First-principles data

intermetallic InW3 (No. 225); DFT (PBEsol) (remark: doubtful: it includes the strain energy of another functional's geometry); ΔE_mix vs. Im-3m W and Im-3m In 573.9 meV per atom